germanium difluoride (GeF2) (#19); HSE06; calculated min. direct gap 5.60 eV